Computed values

1. KCs2TeH in P4/mmm, tetragonal: DFT (PBEsol) mean atomic volume 36.1 Å³ per atom
2. intermetallic TaW6 in Fmmm, orthorhombic: SevenNet-0 (machine-learned potential) mean atomic volume 16.5 Å³ per atom